First-principles data

4H-SiC, aluminum dopant on a silicon site adjacent to an aluminum dopant on a silicon site, 4H polytype, charge 0, spin 1, on the quasi-cubic site of Si and the quasi-cubic site of Si, about Cs symmetry, nucleus: Si with 4 C at 1.83 to 1.90 Å, 1.83 Å from the atom with the most spin; HSE06 (remark: the ground state is unsure; probably depends on the cell's size; the isotropic part lacks core polarization); smallest-magnitude principal value of the ²⁹Si hyperfine tensor 14.5 MHz; median-magnitude eigenvalue of A(²⁹Si) 14.9 MHz; largest-magnitude principal component of A(²⁹Si) 15.0 MHz
diamond cubic Si (Fd-3m), B on Si's site next to Te on Si's site, charge 0, spin 1/2, about Cs symmetry, nucleus: Si with 4 Si at 2.36 Å, 8.13 Å from the atom with the most spin; HSE06 (remark: the cell is far too small for this state; sensitive to the k-mesh; the isotropic part lacks core polarization); smallest-magnitude principal value of the ²⁹Si hyperfine tensor -18.2 MHz; median-magnitude eigenvalue of A(²⁹Si) -18.4 MHz; largest-magnitude principal component of A(²⁹Si) -18.9 MHz